DFT results

compound & space group & method & shear modulus [GPa] & Young's modulus [GPa] \\
\hline
Pt8Te & I4/mmm, No. 139 & r2SCAN & 46 & 130 \\
Hf2ZrGaN & Cmcm & r2SCAN & 104 & 257 \\
Tl2Ti2O5 & C2/m, No. 12 & r2SCAN & 23 & 63 \\
Ca2Ag7 & Cmcm & r2SCAN & 26 & 70 \\